First-principles data

CsSO3Cl [P21/c, monoclinic] by r²SCAN -> hole mass (at 5° from a) 35 m_e, hole mass (along b) 40 m_e
MnPS3 [P21/c, monoclinic] by r²SCAN -> hole mass (along a) 2.2 m_e, hole mass (along b) 2.6 m_e, hole mass (normal to the ab plane) 15 m_e
HfPuBa2N4 [P4mm, tetragonal] by r²SCAN -> hole mass (in the ab plane) 3.3 m_e
Ag2VF6 [P42/mnm] by r2SCAN+U -> hole mass (in the ab plane) 9.8 m_e, hole mass (along c) 12 m_e
TlHgScF6 [P312] by r²SCAN -> hole mass (in the ab plane) 2.1 m_e, hole mass (along c) 1.9 m_e
RhSF [P3m1, trigonal] by r2SCAN+rVV10 -> hole mass (in the ab plane) 1.7 m_e, hole mass (along c) 0.81 m_e
Co2Na2B12O21 [C2/c, monoclinic] by r2SCAN+U -> hole mass (along b) 24 m_e
Rb3P2Cl9 [P-3m1] by r2SCAN+rVV10 -> hole mass (in the ab plane) 1.4 m_e, hole mass (along c) 0.45 m_e